First-principles data

r²SCAN on HSE06 geometries gives the Co_Ga defect in wurtzite gallium nitride (space group P63mc, no. 186) (charge +1, spin 5/2, about C3v symmetry, nucleus: Ga with 4 N at 1.93 to 1.99 Å, 3.19 Å from the atom with the most spin, mean of 3 alike) a quadrupole coupling eQVzz/h of ⁶⁹Ga of 14.2 MHz and a net spin on the atom (in its Voronoi cell) of 0.011 electrons.